Calculated properties

| compound | system | method | remark | net charge on Ge from ground-state IAO population analysis [e] |
|---|---|---|---|---|
| Si₀.₇₅Ge₀.₂₅(001)/SiO₂ heterostructure with the Si₀.₇₅Ge₀.₂₅ epitaxially strained to Si | Ge atom (bonded to 3 Si at 2.42 to 2.71 Å and 1 Ge at 2.44 Å; 3.5 Å from the defect's centre; 6.5 Å into the Si0.75Ge0.25 from the other interface) at a Si vacancy (charge -2; 8.9 Å into the Si0.75Ge0.25 from the interface) in a stack | DFT-HSE06 | one small model of the interface; the alloy is an ordered stand-in | -0.18 |
| pseudomorphic Si0.5Ge0.5 on Si(001) | Ge atom (bonded to 3 Si at 2.37 to 2.40 Å and 1 Ge at 2.44 Å; 3.9 Å from the defect's centre; 4.9 Å into the Si0.5Ge0.5 from the interface) at a Ge vacancy (charge 0; 2.1 Å into the Si0.5Ge0.5 from the interface) in a stack | DFT-HSE06 | one small model of the interface | -0.07 |
| HfO2/SiO2 on Si0.5Ge0.5(001) strained to Si | Ge atom (bonded to 3 Si at 2.37 to 2.40 Å and 1 Ge at 2.40 Å; 6.1 Å from the defect's centre; 7.4 Å into the Si0.5Ge0.5 from the Si0.5Ge0.5/SiO2 interface at the channel's upper face) at interstitial H (charge -1; 7.2 Å into the Si0.5Ge0.5 from the Si0.5Ge0.5/SiO2 interface at the channel's upper face) in a stack | DFT-HSE06 | one small model of the interface; the alloy is an ordered stand-in | -0.07 |